Computed values

[ωB97M-V//ωB97X-D3(BJ)] gas-phase dissociation Hf(SiCl3)Cl3⁺ (rearranged) → HfCl3⁺ + SiCl3 (remark: not checked against measurements): E_diss at 0 K = 1.95 eV
[ωB97M-V//ωB97X-D3(BJ)] gas-phase dissociation Ni(CO)2(NCMe)⁺ → Ni(CO)(NCMe)⁺ + CO, NCMe: acetonitrile (remark: not checked against measurements; far from the other functionals; the double hybrid and the other functionals disagree): E_diss at 0 K = 0.83 eV
[ωB97M-V//ωB97X-D3(BJ)] CF3 elimination from gaseous Se(CF3)2⁺ yielding Se(CF3)⁺ (remark: not checked against measurements): E_diss at 0 K = 2.56 eV
[ωB97M-V//ωB97X-D3(BJ)] gas-phase dissociation SnMe3(SiH3)⁻ → SnMe3 + SiH3⁻ (remark: not checked against measurements; the ion is at best metastable): E_diss at 0 K = 1.16 eV
[ωB97M-V//ωB97X-D3(BJ)] unimolecular dissociation pathway SnH3(NCO)⁻ → NCO⁻ + SnH3 in vacuum (remark: not checked against measurements): E_diss at 0 K = 0.91 eV
[ωB97M-V//ωB97X-D3(BJ)] gas-phase Bi⁻ loss from Bi(OH)⁻ with OH as the neutral fragment (remark: not checked against measurements): E_diss at 0 K = 2.81 eV
[ωB97M-V//ωB97X-D3(BJ)] gas-phase dissociation HfMeF⁺ → HfF + CH3⁺ (remark: not checked against measurements): E_diss at 0 K = 5.65 eV
[ωB97M-V//ωB97X-D3(BJ)] dissociation of MoF5(SH)⁻ into MoF4(SH)⁻ and F in the gas phase (remark: not checked against measurements): E_diss at 0 K = 4.12 eV
[ωB97M-V//ωB97X-D3(BJ)] gas-phase dissociation i-C3F7OCH3⁺ → CH3OC(CF3)2 + F⁺, parent molecule: heptafluoroisopropyl methyl ether (remark: not checked against measurements): E_diss at 0 K = 11.30 eV
[ωB97M-V//ωB97X-D3(BJ)] the gas-phase dissociation MoCl3(OEt)⁻ → MoCl2(OEt)⁻ + Cl (remark: not checked against measurements): E_diss at 0 K = 4.09 eV
[ωB97M-V//ωB97X-D3(BJ)] gas-phase dissociation TiMeF2⁺ → TiF2⁺ + CH3 (remark: not checked against measurements): E_diss at 0 K = 2.19 eV
[ωB97M-V//ωB97X-D3(BJ)] gas-phase reaction POCl⁻ → PO + Cl⁻ (remark: not checked against measurements): E_diss at 0 K = 1.52 eV
[ωB97M-V//ωB97X-D3(BJ)] dissociation of WCl5(AsH3)⁻ into WCl4(AsH3)⁻ and Cl in the gas phase (remark: not checked against measurements; far from the other functionals): E_diss at 0 K = 3.77 eV
[ωB97M-V//ωB97X-D3(BJ)] gas-phase dissociation Ti(OMe)4(OH2)⁻ (in loosely held pieces) → Ti(OMe)3(OH2) + OCH3⁻ (remark: not checked against measurements): E_diss at 0 K = 2.96 eV
[ωB97M-V//ωB97X-D3(BJ)] the gas-phase dissociation TeMe(NHMe)⁻ → Te(NHMe)⁻ + CH3 (remark: not checked against measurements; the ion is at best metastable): E_diss at 0 K = 0.56 eV
[ωB97M-V//ωB97X-D3(BJ)] fragmentation of gaseous C3H6⁺ to CH3CCH2⁺ and a neutral H atom, parent molecule: propene (remark: not checked against measurements): E_diss at 0 K = 2.46 eV
[ωB97M-V//ωB97X-D3(BJ)] gas-phase dissociation SnMe2(OH)2⁻ → SnMe(OH)2 + CH3⁻ (remark: not checked against measurements): E_diss at 0 K = 2.86 eV
[ωB97M-V//ωB97X-D3(BJ)] gas-phase dissociation WO2(OEt)2⁺ → WO2(OEt)⁺ + OEt (remark: not checked against measurements; a structure keeps a stray imaginary mode): E_diss at 0 K = 3.42 eV
[ωB97M-V//ωB97X-D3(BJ)] dissociation of IrOI2⁻ into IrOI⁻ and I in the gas phase (remark: not checked against measurements; includes a large, rough spin-orbit shift; a ground state's spin is unsure): E_diss at 0 K = 2.38 eV
[ωB97M-V//ωB97X-D3(BJ)] gas-phase dissociation NMe2Pr⁺ → (CH3)2NCH2CH2 + CH3⁺, parent molecule: N,N-dimethylpropylamine (remark: not checked against measurements): E_diss at 0 K = 5.98 eV
[ωB97M-V//ωB97X-D3(BJ)] the gas-phase dissociation SiFClBrI⁻ → SiFBrI⁻ + Cl (remark: not checked against measurements): E_diss at 0 K = 2.75 eV
[ωB97M-V//ωB97X-D3(BJ)] the gas-phase dissociation Si(CF3)F2⁺ → SiF2 + CF3⁺ (remark: not checked against measurements): E_diss at 0 K = 1.44 eV
[ωB97M-V//ωB97X-D3(BJ)] gas-phase dissociation Si(CH2SiMe3)Cl3⁻ → SiCl3⁻ + CH2SiMe3 (remark: not checked against measurements): E_diss at 0 K = 1.41 eV
[ωB97M-V//ωB97X-D3(BJ)] gas-phase dissociation AlCl3(C2H4)⁺ (in loosely held pieces) → AlCl2(C2H4)⁺ + Cl (remark: not checked against measurements; DFT may falsely share the charge between the ion's pieces): E_diss at 0 K = 1.48 eV
[ωB97M-V//ωB97X-D3(BJ)] gas-phase dissociation SiH2(OSiH3)⁺ → SiH2 + SiH3O⁺ (rearranged) (remark: not checked against measurements): E_diss at 0 K = 3.51 eV
[ωB97M-V//ωB97X-D3(BJ)] gas-phase dissociation ZnCl(hfac)⁻ → Zn(hfac)⁻ + Cl, hfac: hexafluoroacetylacetonato (remark: not checked against measurements): E_diss at 0 K = 4.29 eV
[ωB97M-V//ωB97X-D3(BJ)] unimolecular dissociation pathway Nb(SH)2⁻ → SH⁻ + Nb(SH) in vacuum (remark: not checked against measurements; a ground state's spin is unsure): E_diss at 0 K = 2.86 eV
[ωB97M-V//ωB97X-D3(BJ)] the gas-phase dissociation Mo(EtCp)2H2⁻ → Mo(EtCp)H2⁻ + EtCp (remark: not checked against measurements; the double hybrid and the other functionals disagree; a ground state's spin is unsure; the ion is at best metastable): E_diss at 0 K = 3.34 eV
[ωB97M-V//ωB97X-D3(BJ)] gas-phase dissociation BCl3(PMe3)⁺ (in loosely held pieces) → BCl2(PMe3)⁺ + Cl (remark: not checked against measurements): E_diss at 0 K = 1.24 eV
[ωB97M-V//ωB97X-D3(BJ)] gas-phase dissociation MoMe(CO)⁻ → Mo(CO) + CH3⁻ (remark: not checked against measurements; a ground state's spin is unsure): E_diss at 0 K = 3.47 eV
[ωB97M-V//ωB97X-D3(BJ)] gas-phase dissociation HfF4(py)⁺ (in loosely held pieces) → HfF3(py) + F⁺, py: pyridine (remark: not checked against measurements): E_diss at 0 K = 14.07 eV
[ωB97M-V//ωB97X-D3(BJ)] gas-phase dissociation n-Si4H10⁻ → Si2H5⁻ + Si2H5, parent molecule: tetrasilane (remark: not checked against measurements): E_diss at 0 K = 1.41 eV